Al8 Y1 Zn4 (space group I4/mmm, tetragonal)
functional: DFT (LDA)
calculated VBM–CBM gap: 0.0 eV